Simulation summary

* single Fe atom on freestanding 1H-MoSe2 monolayer with one Se vacancy in the top Se layer: r²SCAN+rVV10 (remark: this method missed its lab check) binding energy (at its deepest site, against the free atom, positive if bound) 3.91 eV, energy relative to the free atom (at the transition state for passing through) -1.31 eV, energy relative to bulk Fe (at its deepest site) 0.97 eV, energy relative to bulk Fe (at the transition state for passing through) 3.58 eV, energy relative to an adatom on the pristine sheet (at its deepest site) -2.24 eV, energy relative to an adatom on the pristine sheet (at the transition state for passing through) 0.36 eV